At the DFT-PBE level, the (110) face of Hf3TiC2N2 [P4mm] (d_slab = 9.1 Å) shows an electronic density of states near the Fermi level (within about 0.2 eV) of 0.202 states/eV per atom.
According to DFT-PBEsol, the (100) face of gadolinium nickel silicide (GdNiSi) [P4/nmm] (d_slab = 4.0 Å) (remark: doubtful) has an electronic density of states near the Fermi level (within about 0.2 eV) of 1.106 states/eV per atom and a spin polarization ratio near the Fermi energy of -19.37 %.